Computed values

Pd₅AuIn₄ (space group P4/mmm) by r2SCAN -> bulk modulus B 140 GPa
La₅Ga₂ (space group C2/c) by r2SCAN -> nearest-neighbour bond length d(La–Ga) 3.11 Å
RbHg₂UCl₆ (space group P3̄m1) by r2SCAN+rVV10 -> volume per atom 34 Å³ per atom
MgPt₆B₃ (space group Cm) by r2SCAN -> enthalpy of formation -0.4 eV per atom